Computed values

r²SCAN predicts that CoAl (space group Pm-3m, no. 221) (fully relaxed (110)[001] shear deformation) (remark: run without spin, though a magnetic state lies lower at the highest stress) has a distance between the Co-Al neighbours that the load stretches most (at 0% shear strain) of 2.442 Å, a distance between the Co-Al neighbours that the load stretches most (at 1.4% shear strain) of 2.459 Å, a distance between the Co-Al neighbours that the load stretches most (at 3.5% shear strain) of 2.485 Å, a distance between the Co-Al neighbours that the load stretches most (at 7% shear strain) of 2.534 Å, a distance between the Co-Al neighbours that the load stretches most (at 10.5% shear strain) of 2.588 Å and a distance between the Co-Al neighbours that the load stretches most (at 14% shear strain) of 2.645 Å.